Calculated properties

According to DFT (LDA), a monoclinic Ti$_{3}$ZrN$_{4}$(010) slab in No. 12 (6.1 Å film) (remark: doubtful: it includes the strain energy of another functional's geometry) has a surface energy per unit area of 3.16 J/m².
At the LAK level, a rhombohedral TiBi$_{2}$MgO$_{6}$(11$\bar{2}$0) slab in No. 148 (11.3 Å film) (remark: doubtful: it includes the strain energy of another functional's geometry) shows a surface energy per unit area of 1.01 J/m².
At the DFT (LDA) level, a chalcopyrite GaCuS$_{2}$(110) slab (7.6 Å film) (remark: doubtful: it includes the strain energy of another functional's geometry) shows a surface energy per unit area of 0.76 J/m².
At the WC level, a trigonal Sn$_{2}$GeSeTe$_{2}$(11$\bar{2}$0) slab in No. 156 (8.5 Å film) (remark: doubtful: it includes the strain energy of another functional's geometry) shows a surface energy per unit area of 0.35 J/m².
According to PBE+D3, an orthorhombic Al$_{5}$P$_{3}$As$_{2}$(100) slab in No. 44 (5.9 Å film) (remark: doubtful: it includes the strain energy of another functional's geometry) has a surface energy per unit area of 1.07 J/m².
At the SevenNet-0 (machine-learned potential) level, a hexagonal CuSe(10$\bar{1}$0) slab in No. 194 (13.4 Å film) shows a surface energy per unit area of 0.29 J/m².
At the DFT-PBEsol level, an orthorhombic SnNiCu$_{2}$(100) slab in No. 59 (6.4 Å film) shows a surface energy per unit area of 1.26 J/m².
At the PET-OMAD-S (machine-learned potential) level, a monoclinic IrRu$_{2}$(001) slab in No. 12 (6.2 Å film) shows a surface energy per unit area of 3.30 J/m².
According to DFT-PBEsol, the (010) surface of BiSI in Pnma (6.2 Å film) has a surface energy per unit area of 0.48 J/m².
According to DFT-PBEsol, the (111) surface of Co in Fm-3m (4.0 Å film) (remark: doubtful) has a surface energy per unit area of 2.99 J/m². Experimentally, Co (Fm-3m) has a mean surface energy of 2.282 J/m² (high temperature, near melting point).
According to DFT-PBE, a tetragonal MgC$_{2}$(001) slab in No. 139 (8.4 Å film) has a surface energy per unit area of 1.02 J/m².
At the SevenNet-0+D3(BJ) (machine-learned potential) level, the (11-20) surface of Ga4AlAs5 in Cm (8.1 Å film) shows a surface energy per unit area of 0.80 J/m².